GGA-PBE run on HfZrTiN3 in P3m1, neutral Ti vacancy, 24-atom cell, from the pure elements finished: formation energy E_f = 2.96 eV
GGA-PBEsol run on Sn3Si5 in P1, neutral vacant Si site (site 1 of 5), Si-rich environment, 32 atoms per supercell finished: formation energy E_f = 0.17 eV
SevenNet-0 (machine-learned potential) run on Y2ScInN4 in R3m, neutral Sc-on-Y antisite (site 2 of 2), 32-atom cell, from the pure elements finished: formation energy E_f = -0.40 eV
GGA-PBEsol run on Au2Pb in Fd-3m, neutral vacant Au site, Pb-rich environment, 24 atoms per supercell finished: formation energy E_f = 0.65 eV
r²SCAN run on LaYAl2O6 in R32, neutral vacant La site, 40-atom cell, μ_i = μ_i(pure element) (remark: doubtful: it includes the strain energy of another functional's geometry) finished: formation energy E_f = 14.06 eV
PBE+D3(BJ) run on Ga4TeSe3 in P3m1, neutral Te on the Se site (site 3 of 3), 32-atom cell, μ_i = μ_i(pure element) finished: formation energy E_f = 0.55 eV
GGA-PBE run on GeSi2N4 in I-42d, neutral Si-on-Ge antisite, 28-atom cell, from the pure elements finished: formation energy E_f = -2.27 eV
LDA run on YScTa2O8 in P2, neutral vacant O site (next to 2 Ta and 1 Y), 24-atom cell, μ_i = μ_i(pure element) (remark: doubtful: it includes the strain energy of another functional's geometry) finished: formation energy E_f = 6.73 eV
GGA-PBE run on Ge11Si in P3m1, neutral vacant Ge site (site 4 of 11), Ge-rich environment, 36 atoms per supercell (remark: doubtful: it includes the strain energy of another functional's geometry) finished: formation energy E_f = 1.65 eV
PET-OMAD-S (machine-learned potential) run on TiVC2 in R-3m, neutral C vacancy, 28-atom cell, from the pure elements finished: formation energy E_f = 0.24 eV
PW91 run on MnS in R-3m, neutral interstitial H atom, Mn-rich environment, 28 atoms per supercell (remark: doubtful: it includes the strain energy of another functional's geometry) finished: formation energy E_f = 1.67 eV
GGA-PBE run on HfZr6C2N5 in P1, neutral vacant Zr site (site 5 of 6), 28-atom cell, μ_i = μ_i(pure element) finished: formation energy E_f = 4.20 eV
revPBE run on GeSi3 in P-4m2, neutral Ge on the Si site (next to 4 Si), Ge-rich environment, 32 atoms per supercell (remark: doubtful: it includes the strain energy of another functional's geometry) finished: formation energy E_f = 0.18 eV
MACE-MPA-0 (machine-learned potential) run on In2CS in R3m, neutral In vacancy (4-fold site), 28-atom cell, from the pure elements finished: formation energy E_f = 1.59 eV
LDA run on Pb2ZrTiO6 in P4mm, neutral O vacancy (next to 1 Zr), 30-atom cell, from the pure elements (remark: doubtful: it includes the strain energy of another functional's geometry) finished: formation energy E_f = 5.35 eV
LDA run on In4GaP4As in Cm, neutral As-on-P antisite (site 1 of 4), 30-atom cell, from the pure elements (remark: doubtful: it includes the strain energy of another functional's geometry) finished: formation energy E_f = -0.05 eV
GGA-PBEsol run on In7P2As5 in R3m, neutral As vacancy (site 2 of 5), 42-atom cell, from the pure elements finished: formation energy E_f = 2.42 eV
PBEsol+D3(BJ) run on CdZn2Te3 in P3m1, neutral vacant Zn site (site 2 of 2), 24-atom cell, μ_i = μ_i(pure element) (remark: doubtful: it includes the strain energy of another functional's geometry) finished: formation energy E_f = 2.07 eV
r²SCAN run on MgZn3O4 in P3m1, neutral Zn on the Mg site, 32-atom cell, μ_i = μ_i(pure element) finished: formation energy E_f = 2.44 eV
PET-OMAD-S (machine-learned potential) run on MgCdSSe in Pmm2, neutral Cd vacancy, 32-atom cell, from the pure elements finished: formation energy E_f = 3.62 eV
PBE+D3(BJ) run on NbW2MoSe8 in Pmm2, neutral vacant W site (site 2 of 2), 24-atom cell, μ_i = μ_i(pure element) finished: formation energy E_f = 4.76 eV
LDA run on HfZrAl in Ima2, neutral Hf on the Zr site, 24-atom cell, μ_i = μ_i(pure element) finished: formation energy E_f = 0.10 eV
PET-OMAD-S (machine-learned potential) run on Si2CGe in P3m1, neutral vacant Si site (next to 4 Ge), 32-atom cell, μ_i = μ_i(pure element) finished: formation energy E_f = -1.42 eV
LDA run on ZnSnN2 in R3m, neutral Zn on the Sn site, 28-atom cell, μ_i = μ_i(pure element) (remark: doubtful: it includes the strain energy of another functional's geometry) finished: formation energy E_f = 1.27 eV
optB86b-vdW run on Si4Ge3Sn in P3m1, neutral Si on the Sn site, 32-atom cell, μ_i = μ_i(pure element) (remark: doubtful: it includes the strain energy of another functional's geometry) finished: formation energy E_f = -0.59 eV
PET-OMat-S+D3(BJ) (machine-learned potential) run on Cd4S2SeTe in R3m, neutral Te vacancy, 32-atom cell, from the pure elements finished: formation energy E_f = 1.78 eV
GGA-PBE run on CaCrO4 in I41/amd, neutral O vacancy, 36-atom cell, from the pure elements finished: formation energy E_f = 4.06 eV
MACE-MPA-0 (machine-learned potential) run on ZnCdIn4O8 in F-43m, neutral Zn self-interstitial, 28-atom cell, μ_i = μ_i(pure element) finished: formation energy E_f = 2.26 eV
LDA run on Se in P3121, neutral interstitial Li atom, 27-atom cell, μ_i = μ_i(pure element) finished: formation energy E_f = -0.60 eV
SevenNet-l3i5 (machine-learned potential) run on Ge2Sn3 in C2/m, neutral vacant Sn site (next to 4 Sn), Sn-rich environment, 30 atoms per supercell finished: formation energy E_f = 0.72 eV
GGA-PBEsol run on Mo3CrN4 in P-6m2, neutral vacant Cr site, 32-atom cell, μ_i = μ_i(pure element) finished: formation energy E_f = 1.87 eV
MACE-MPA-0+D3(BJ) (machine-learned potential) run on InGa2AlO6 in R3, neutral vacant Ga site (site 2 of 2), 40-atom cell, μ_i = μ_i(pure element) finished: formation energy E_f = 8.61 eV